Computed values

[DFT (LDA)] Sc6Bi2SbTe3 [C2/m] (remark: doubtful: it includes the strain energy of another functional's geometry): formation energy = -1.1 eV/atom
[OFR2] Li3MgO [Pm-3m]: formation energy = -0.8 eV/atom